Computed values

SrAuZn2Al (space group Imm2) was studied in r2SCAN, where its ρλ along the worst axis equals 18.0 ×10⁻¹⁶ Ω m². Within r2SCAN, YRu2Ga2C (space group P4/mmm) is found to have a real part ε_1 of the complex permittivity for 633 nm light of -1.8 and an imaginary permittivity ε″ at 633 nm of 16.